Q: What does r²SCAN+rVV10 give for the ligand transfer F* + SiCl2(CH3)2 → Cl* + SiFCl(CH3)2, which hands Cl to a top Al atom (originally bonded to 2 O and 2 F) on (0001) surface of fluorinated α-Al₂O₃, 10.2 F atoms/nm² (simulation cell with a 1.37 nm² cross-section parallel to the surface) (remark: the starting site has a lower form)?
A: The length of the new Cl-Al bond in the product is 2.06 Å.

Q: What does r²SCAN+rVV10 give for the ligand transfer F* + AlCl(CH3)2 → Cl* + AlF(CH3)2, which hands Cl to the added Al atom (originally bonded to 5 F) on α-AlF₃(01-12) with one extra AlF₃ formula unit (simulation cell with a 1.92 nm² cross-section parallel to the surface)?
A: The length of the new Cl-Al bond in the product is 2.06 Å.